PET-OMAD-S (machine-learned potential) predicts that BaAl2HfO6 in P4/mmm (at 6 GPa) has a volume of 10.1 Å³ per atom.

PBEsol gives Ag$_3$AsO$_3$ in R3c a volume of 13.8 Å³ per atom.

MACE-MPA-0 (machine-learned potential) predicts that ordered Ta$_{0.5}$Nb$_{0.5}$P in Pmm2 ((010)-plane biaxial strain: -1.5%) has a volume of 15.2 Å³ per atom.

PBEsol predicts that Fe$_2$PtPd in P4/mmm (spin-paired calculation) has a volume of 12.4 Å³ per atom.